Computed values

crystal & symmetry & case & functional & density of states within about 0.2 eV of the Fermi level [states/eV per atom] & mean Fermi velocity [10⁵ m/s] & spin polarisation near the Fermi level [%] & largest spin moment on one atom [μB] & magnetocrystalline anisotropy (positive for an easy axis) [meV/atom] & magnetocrystalline anisotropy per volume (positive for an easy axis) [MJ/m³] \\
\hline
CoIrHfSc & F$\bar{4}$3m & +2% equibiaxial strain in (110) & PBEsol & 0.609 & 3.664 & 6.25 & 0.904 & 0.020 & 0.193 \\